DFT results

Task: estimate the r2SCAN+rVV10 result for the reaction AsH2* + H* → AsH* + H2(g) (elimination from an adsorbed fragment; the group's H leaves with the other site's H) at the two atoms of one dimer (Ge-AsH2 and Ge-H) on otherwise H-terminated Ge(001)-(2×1) (2.56 nm² cell).
Answer: TS distance between the two H atoms that become bonded 0.78 Å, TS bond length of the As–H bond that is cleaved 2.44 Å, TS bond length of the Ge–H bond that is cleaved 2.44 Å and lower bound on the imaginary mode frequency at the first-order saddle point 248 cm-1